Simulation summary

- amorphous SiO2 surface with an OH density of 4.1 nm⁻², reaction [C7H5O2]* + MoO2Cl2 → Cl* + [C7H5O2]MoO2Cl at a full inhibitor layer of benzoic acid (bound by PhCOOH + OH* → C7H5O2* + H2O; 3.4 per nm²), 1.45 nm² surface unit cell: ωB97M-V//r²SCAN+rVV10 (remark: not checked against measurements; one patch of a glass that a learned potential made; the slab has a lower form) energy of the separated products relative to the separated reactants 0.78 eV
- chlorinated monoclinic HfO2(-111), with 2.3 terminal Cl and 6.9 bridging Cl per nm², reaction Cl* + Hf(NEtMe)4 → NEtMe* + HfCl(NEtMe)3 (Hf(NEtMe)4 = tetrakis(ethylmethylamido)hafnium), 1.31 nm² cell: r²SCAN+rVV10 (remark: not checked against measurements; includes the strain of a crowded layer) ΔE, separated reactants → adsorbed products -0.73 eV, energy of the separated products relative to the separated reactants 0.02 eV, product desorption energy 0.74 eV
- pristine TiN(100), reaction MoO2Cl2 → MoO2Cl* + Cl* at a full inhibitor layer of 1,3-diisopropylimidazol-2-ylidene (bound by IiPr → C9H15N2* + ½ H2; 1.7 per nm²), 1.78 nm² surface unit cell: r²SCAN+rVV10 (remark: not checked against measurements; from a constrained structure, not a true saddle; its electronic state is in doubt) ΔE‡ relative to the separated reactants -3.45 eV, activation barrier from the adsorbed state 0.55 eV, TS energy on the inhibited surface relative to that on the uninhibited surface, each at its best site 0.50 eV
- W(110) (clean surface), reaction Ru(tmm)(CO)3 → Ru(tmm)(CO)3* (between the inhibitors; Ru(tmm)(CO)3 = tricarbonyl(trimethylenemethane)ruthenium) at a full inhibitor layer of butanal (bound by butanal → C4H7O* + ½ H2; 4.0 per nm²), less one molecule per cell,, 1.48 nm² surface unit cell: optB88-vdW//r²SCAN+rVV10 (remark: not checked against measurements; the inhibitors move aside, over an unknown barrier; the top may be a constrained point on the way into the layer; the top may be too high) ΔE‡ relative to the separated reactants 0.55 eV, activation barrier from the adsorbed state 1.57 eV
- Ru(0001) (clean surface), tetrakis(dimethylamido)hafnium adsorbed on a full inhibitor layer of phenol (bound by phenol → C6H5O* + ½ H2; 2.5 per nm²), 1.57 nm² surface unit cell: transition-state theory on rev-vdW-DF2//r²SCAN+rVV10 (remark: not checked against measurements; with estimated vibrations) Arrhenius E_a for molecular desorption at 250 °C 0.64 eV, decadic logarithm of the molecular desorption rate constant in s⁻¹ at 150 °C 11.5, decadic logarithm of the molecular desorption rate constant in s⁻¹ at 250 °C 13.0
- Cu(110) (clean surface), reaction HfCl4 → HfCl3* + Cl* at a full inhibitor layer of aniline (bound by aniline → C6H6N* + ½ H2; 3.7 per nm²), 1.08 nm² surface unit cell, gas-phase pressure of 10 Pa: transition-state theory on r²SCAN+rVV10 (remark: not checked against measurements; from a constrained structure, not a true saddle; the inhibitors move aside, over an unknown barrier; the product can fall back, so it assumes a further step that takes 1 s; with estimated vibrations) log10 of the site-normalised net rate (s⁻¹) at 150 °C, parallel reactions not considered -6.2, log10 of the site-normalised net rate (s⁻¹) at 250 °C, parallel reactions not considered -7.4, log10 of the site-normalised net rate (s⁻¹) at 350 °C, parallel reactions not considered -8.2
- amorphous Si3N4 with 4.3 NH2 and 4.3 NH per nm², carrying the product of RuCpEt(CO)2 → RuC9H10O2* (with new covalent bonds), H2 adsorbed, 1.16 nm² cell: ωB97M-V//r²SCAN+rVV10 (remark: not checked against measurements; one patch of a glass that a learned potential made; the reference surface relaxed to a lower form; the slab has a lower form) energy of molecular adsorption, with negative values meaning bound -0.12 eV
- Si(100)-(2×1):NH2,H (one pair per dimer, NH2 confined to one side of the dimer row), reaction Ru(dmbd)(CO)3 → Ru(dmbd)(CO)2* + CO (Ru(dmbd)(CO)3 = tricarbonyl(2,3-dimethylbutadiene)ruthenium), 1.18 nm² surface unit cell: HSE06-D3(BJ)//r²SCAN+rVV10 (remark: not checked against measurements) ΔE, separated reactants → adsorbed products 0.45 eV, energy of the separated products relative to the separated reactants 0.60 eV, product desorption energy 0.15 eV